Calculated properties

r2SCAN+rVV10 predicts that HfMoSn2Se8 (space group #12) ((010)-plane biaxial strain: -1.5%) has a density of states within about 0.4 eV of the Fermi level of 0.366 states/eV per atom, a spin polarisation near the Fermi level of 43.04 %, a largest spin moment on one atom of 1.725 μB, an energy relative to the unstrained cell of 2.970 meV/atom and a mean in-plane stress, positive in tension of -1.266 GPa.
r2SCAN predicts that Fe7Pd9 (space group #139) (remark: not the ground state) has a density of states within about 0.4 eV of the Fermi level of 0.944 states/eV per atom, a spin polarisation near the Fermi level of -17.72 % and a largest spin moment on one atom of 3.428 μB.
LDA+SOC predicts that NbW2MoSe8 (space group #156) has a density of states within about 0.4 eV of the Fermi level of 0.243 states/eV per atom.
rVV10 gives NiSe2 (space group #61) a density of states within about 0.4 eV of the Fermi level of 0.695 states/eV per atom and an energy relative to the pyrite structure of 1.41 meV/atom.
AM05 predicts that CrPt2Cd (space group P4/mmm) (+2.4% uniaxial strain along [110]) has a density of states within about 0.4 eV of the Fermi level of 0.789 states/eV per atom and a largest spin moment on one atom of 2.415 μB.
r2SCAN predicts that MgY2Zn2Cd2 (space group #2) has a density of states within about 0.4 eV of the Fermi level of 0.546 states/eV per atom.
vdW-DF-C09 predicts that VFeCoNi (space group #47) (under 3 GPa) (remark: doubtful: the cells may be in different spin or electronic states, so their differences needn't come from the stated change) has a density of states within about 0.4 eV of the Fermi level of 0.743 states/eV per atom, a spin polarisation near the Fermi level of -35.59 % and a largest spin moment on one atom of 1.586 μB.
PBEsol gives Ta2Si5C7 (space group R3m) a density of states within about 0.4 eV of the Fermi level of 0.238 states/eV per atom.
PBEsol gives MoFe3B4 (space group #6) a density of states within about 0.4 eV of the Fermi level of 0.694 states/eV per atom, a spin polarisation near the Fermi level of -46.03 % and a largest spin moment on one atom of 1.654 μB.
PBEsol gives Ru2Cu7Al3 (space group I-4m2) (+3% biaxial strain in the (001) plane) a density of states within about 0.4 eV of the Fermi level of 0.447 states/eV per atom, a largest spin moment on one atom of 0.000 μB, an energy relative to the unstrained cell of 3.284 meV/atom and a mean in-plane stress, positive in tension of 1.315 GPa.
r2SCAN+rVV10 predicts that NbMo3Se6Te2 (space group #156) (remark: doubtful: the average over energy may be far from the value at the Fermi level itself, and can even change the other way) has a density of states within about 0.4 eV of the Fermi level of 0.256 states/eV per atom.
SOGGA gives Hf4Ag3PdCu4 (space group #38) a density of states within about 0.4 eV of the Fermi level of 0.447 states/eV per atom.
PBEsol gives Au3NiSn3 (space group R-3) a density of states within about 0.4 eV of the Fermi level of 0.424 states/eV per atom.
r2SCAN-L predicts that Co3AsO8 (space group #166) (remark: doubtful: the average over energy may be far from the value at the Fermi level itself, and can even change the other way) has a density of states within about 0.4 eV of the Fermi level of 0.638 states/eV per atom.
SCAN+rVV10 gives TaW3SSe7 (space group #156) (ε = -1.5% along [11-20], all other strain components zero) a density of states within about 0.4 eV of the Fermi level of 0.204 states/eV per atom.
HISS gives Sr2YScCu4Zn4 (space group #12) (at the lattice parameters of Sr2YScAu4Zn4) a density of states within about 0.4 eV of the Fermi level of 0.618 states/eV per atom.
r2SCAN predicts that Ti6Mo7 (space group #166) (at the lattice parameters of Ti6Cr7) has a density of states within about 0.4 eV of the Fermi level of 0.734 states/eV per atom.
r2SCAN+D3(BJ) predicts that VW3Se8 (space group #25) ((010)-plane biaxial strain: -1%) has a density of states within about 0.4 eV of the Fermi level of 0.280 states/eV per atom, an energy relative to the unstrained cell of 2.974 meV/atom and a mean in-plane stress, positive in tension of -2.393 GPa.
LDA gives FeBiO4 (space group #88) (under 1.5 GPa) a density of states within about 0.4 eV of the Fermi level of 0.323 states/eV per atom, a spin polarisation near the Fermi level of 76.30 % and a largest spin moment on one atom of 2.575 μB.
BLYP predicts that Ti8Ru3Pd (space group P4/mmm) has a density of states within about 0.4 eV of the Fermi level of 0.863 states/eV per atom.
HSE06 gives Ta6Pt7 (space group R-3m) a density of states within about 0.4 eV of the Fermi level of 0.612 states/eV per atom.
r2SCAN predicts that InPd4BiSb2 (space group Cm) (Cm order) has a density of states within about 0.4 eV of the Fermi level of 0.431 states/eV per atom and an energy relative to the Imm2 order of -7.075 meV/atom.
PBEsol predicts that VW3O8 (space group Immm) (-3.6% uniaxial strain along [001], other dimensions held) has a density of states within about 0.4 eV of the Fermi level of 0.387 states/eV per atom, a spin polarisation near the Fermi level of 3.51 %, a largest spin moment on one atom of 0.637 μB, an energy relative to the unstrained cell of 31.64 meV/atom and a uniaxial stress, positive in tension of -26.81 GPa.
r2SCAN gives ordered HfZrCSe0.5S0.5 (space group #187) (ordering with P-6m2 symmetry, 32% of pairs unlike) a density of states within about 0.4 eV of the Fermi level of 0.205 states/eV per atom.